{"compound": "Y-Ru-Zn compound Y3Ru2Zn", "space_group": "P4/mmm, #123", "method": "r2SCAN", "resistivity times mean free path, ρλ (along c) [10⁻¹⁶ Ω m²]": 15.56}
{"compound": "HfInTe2", "space_group": "R-3m", "method": "PBEsol", "resistivity times mean free path, ρλ (along c) [10⁻¹⁶ Ω m²]": 32.58}
{"compound": "Ag-Cu-Al compound AgCu2Al3", "space_group": "P-3m1, #164", "method": "r2SCAN", "resistivity times mean free path, ρλ (along c) [10⁻¹⁶ Ω m²]": 9.944}
{"compound": "Ba3InO", "space_group": "Pm-3m", "system": "+3% biaxial strain in the (001) plane", "method": "r2SCAN", "resistivity times mean free path, ρλ (along c) [10⁻¹⁶ Ω m²]": 18.57, "energy relative to the unstrained cell [meV/atom]": 8.311, "mean in-plane stress, positive in tension [GPa]": 1.264}
{"compound": "TiPS", "space_group": "P4/nmm, #129", "system": "at the lattice parameters of ZrPS", "method": "r2SCAN", "resistivity times mean free path, ρλ (along c) [10⁻¹⁶ Ω m²]": 278.6}
{"compound": "magnesium lanthanum zinc germanide (MgLaZn2Ge2)", "space_group": "P-3m1, #164", "method": "PBEsol", "resistivity times mean free path, ρλ (along c) [10⁻¹⁶ Ω m²]": 30.41}
{"compound": "Si2CGe", "space_group": "P3m1, #156", "system": "+2.4% (0001) biaxial strain, out-of-plane dimension fixed", "method": "r2SCAN", "remark": "doubtful", "resistivity times mean free path, ρλ (along c) [10⁻¹⁶ Ω m²]": 91.78}
{"compound": "NbPt2Al3", "space_group": "P4/mmm", "method": "r2SCAN", "resistivity times mean free path, ρλ (along c) [10⁻¹⁶ Ω m²]": 15.26}